r2SCAN+rVV10 gives a free-standing (-111) slab of monoclinic (P21/c) ZrO2 with 5 cation layers (4 O replaced by 2 F apiece on each surface per 44 Å² cell) (remark: not checked against measurements) a mean cation Bader charge in cation layer 1 (counted from the surface, mean of both faces) of 2.75 e, a mean cation Bader charge in cation layer 2 (counted from the surface, mean of both faces) of 2.68 e and a mean cation Bader charge in cation layer 3 (counted from the surface, mean of both faces) of 2.68 e.